Simulation summary

## AlF6La [R-3, No. 148]
PBEsol results
average nearest-neighbor distance: 1.878 angstrom
average Al-site bond length (6 nearest neighbors): 1.815 angstrom

## ordered Mg0.4Hg0.2Zn0.4Te [R3m, No. 160]
PBEsol results
hole effective mass (harmonic mean over directions): 0.195 mₑ
Voigt–Reuss–Hill shear modulus: 15.14 GPa
VRH-averaged elastic modulus E: 40.51 GPa
elastic modulus C11: 65.56 GPa
elastic modulus C12: 30.42 GPa

## Pt3Ti [I4/mmm, No. 139], on the lattice of TiAl3
r2SCAN results
in-plane ρλ product: 13.38 10⁻¹⁶ Ω m²
ρλ product along [001]: 13.70 10⁻¹⁶ Ω m²

## Cu3Ru [Pmmm, No. 47], on the lattice of RuIr3
TM results
remark: doubtful: the cell isn't fully relaxed
DOS within ~0.2 eV of E_F: 0.965 states/eV per atom
Fermi-surface average of v_F: 3.047 10⁵ m/s

## Ca2O8Pb3 [C2/m, No. 12], at 5 GPa
PBEsol results
average volume per atom: 14 Å^3/atom

## Au3LiY4 [P4/mmm, No. 123], +2.4% biaxial strain in the (001) plane
PBEsol results
DOS within ~0.2 eV of E_F: 0.732 states/eV per atom
energy relative to the unstrained structure: 10.16 meV atom⁻¹
mean in-plane stress σ_∥ (positive = tensile): 2.879 GPa

## Li2Ti [P6/mmm, No. 191]
PBEsol results
Debye characteristic temperature from elastic data: 393.6 K

## AlGaS4Sr [I222, No. 23]
mBJ results
calculated band gap: 4.4 eV